Simulation summary

Within r2SCAN meta-GGA, RuNi [R-3m, #166] is found to have a lowest optical phonon at the zone centre (negative if imaginary) of 139.6 cm⁻¹.

Within GGA-PBEsol, MoW2Ru9 [P-3m1] is found to have a bulk modulus of 336 GPa.